Computed values

| Compound | Space group | System | Functional | Net magnetic moment [μB per atom] | expt. |
|---|---|---|---|---|---|
| Fe5Si3 | P63/mcm | -1% biaxial strain in the (0001) plane | PW91 | 0.9 | unstrained Fe5Si3 (D8_8 (Mn5Si3 type), P63/mcm): saturation moment per atom 0.606 μB (0 K) |